DFT results

[B3LYP-D4/C-PCM] the first intermediate in the aqueous cleavage of the Si-Ge bond of Si(GeH3)(OH)2-GeH3 (a cluster model of SiGe) by HF, 4 further explicit waters, etchant at 1 mol/L, associative path; at this point: adduct: interatomic distance r(Si-Ge) for the bond to the departing group = 2.407 Å, new-bond length d(Si–F) = 1.837 Å, angle θ between the newly formed bond and the bond to the leaving group (LG) = 89 deg
[B3LYP-D4/C-PCM] first transition state in the aqueous oxidation of the Si-Ge bond of Si(GeH3)(SiH3)(OH)-GeH3 (a cluster model of SiGe) by peracetic acid, 3 further explicit waters, etchant at 1 mol/L, multistep oxidation; at this point: Si-O forms and 2 H transfers: interatomic distance r(Si-Ge) for the bond to the departing group = 2.407 Å, abs(ν_imag) = 78 cm-1, length of the forming Si–O bond = 2.194 Å, angle of the bond being formed to the leaving-group bond = 80 deg